Calculated properties

| compound | case | functional | remark | result |
|---|---|---|---|---|
| low-density amorphous InGaZnO4 (5.53 g/cm³) | In atom (bonded to 5 O; to 6 O without the defect; 2.23 Å from the defect) at an O vacancy (charge +2; the missing O was bonded to 1 In and 3 Zn; nearest metals Zn at 2.1 Å, In at 2.2 Å, Zn at 2.7 Å, Zn at 2.8 Å and Ga at 3.3 Å) | HSE06 on r²SCAN geometries | such values missed their lab check, which had only other elements; a learned potential made the glass | ¹¹⁵In quadrupole coupling C_Q (eQV_zz/h) -243 MHz |
| α-quartz SiO2(10-10) with 7.6 vicinal silanols per nm² | etch step (*O)3Si(OH) + HF(g) + HF(g) → (*O)3SiF + HF(g) + H2O(g) (HF replacing OH, with a second HF as the proton's relay), 1.31 nm² cell | HSE06-D3(BJ)//r²SCAN+rVV10 | r2SCAN+rVV10 missed its lab check on barriers | intrinsic activation barrier (referenced to the adsorbed reactants) 1.10 eV; TS energy relative to isolated reactants -0.01 eV; Ea,rev (from adsorbed products) 0.92 eV; effective barrier (largest energy rise from an earlier to a later state along the pathway, including desorption) 1.17 eV |